DFT results

When the InAlSb2(11-20) surface (R3m) (6.8 Å thick film) is calculated with HSE06@PBE, the electron affinity is 4.4 eV.
When the SnP(11-20) surface (P-3m1) (8.3 Å thick film) is calculated with BLYP, the electron affinity is 4.1 eV.
We ran optB88-vdW on a sheet of TiHf2S6 and found that its electron affinity is 5.9 eV.
When the chalcopyrite InGaP2(110) surface (I-42d) (4.0 Å thick film) is calculated with vdW-DF2, the electron affinity is 3.8 eV.